A Se dopant on a S site (site 2 of 2) in scandium indium sulfide (ScIn₃S₆) in #146 (1 in 18) was studied in r2SCAN, where its substitution energy equals 0.32 eV.
A Sn dopant on a Mg site in rocksaline MgMoN₂ (1 in 8) was studied in r2SCAN, where its substitution energy equals 6.20 eV.
A S dopant on an O site (next to 1 Te) in Bi₆TeO₁₂ in #148 (1 in 24) was studied in SevenNet-l3i5 (machine-learned potential), where its substitution energy equals 2.37 eV.
A Sc dopant on a Cd site in chalcopyrite cadmium germanium arsenide in #122 (1 in 10) was studied in LDA (remark: doubtful: it includes the strain energy of another functional's geometry), where its substitution energy equals -0.63 eV.